{"formula": "TiVAl2", "sg": "I4/mmm", "case": "neutral Ti-on-V antisite, 36-atom cell", "xc": "SCAN+rVV10", "electronic DOS in a window of about ±0.4 eV centered on the Fermi energy [states/eV per atom]": 0.634}
{"formula": "Nb6InS8", "sg": "No. 143", "case": "selenium replacing sulfur (site 4 of 4), 6.25% Se", "xc": "HSEsol", "electronic DOS in a window of about ±0.4 eV centered on the Fermi energy [states/eV per atom]": 0.174}
{"formula": "CaPt3Al2", "sg": "P6/mmm", "case": "Sc substituting for Ca, 25% Sc", "xc": "PBEsol", "remark": "doubtful", "electronic DOS in a window of about ±0.4 eV centered on the Fermi energy [states/eV per atom]": 0.329}
{"formula": "modified-fluorite RuO2", "case": "nitrogen replacing oxygen, 1 in 32", "xc": "r2SCAN", "electronic DOS in a window of about ±0.4 eV centered on the Fermi energy [states/eV per atom]": 0.537}
{"formula": "filled β-manganese Mo3Co2N", "xc": "r²SCAN+rVV10", "electronic DOS in a window of about ±0.4 eV centered on the Fermi energy [states/eV per atom]": 0.812, "electron spin polarization in an energy window around E_F [%]": -46.15, "largest local magnetic moment (spin contribution) [μB]": 1.629}
{"formula": "CrGaAl2", "sg": "I4/mmm", "case": "neutral Al-on-Ga antisite, 32-atom cell", "xc": "HSE06", "electronic DOS in a window of about ±0.4 eV centered on the Fermi energy [states/eV per atom]": 0.220, "net spin magnetization integrated over the cell [μB]": 0.014, "largest local magnetic moment (spin contribution) [μB]": 3.306}
{"formula": "Ta5NbW3Ru3", "sg": "No. 6", "case": "neutral vacant tungsten site (site 3 of 3), 24-atom cell", "xc": "rev-vdW-DF2", "remark": "doubtful: the average over energy may be far from the value at the Fermi level itself, and can even change the other way", "electronic DOS in a window of about ±0.4 eV centered on the Fermi energy [states/eV per atom]": 0.515}
{"formula": "TaSi2", "sg": "No. 151", "case": "iridium replacing silicon, 1 in 18", "xc": "LDA", "electronic DOS in a window of about ±0.4 eV centered on the Fermi energy [states/eV per atom]": 0.364}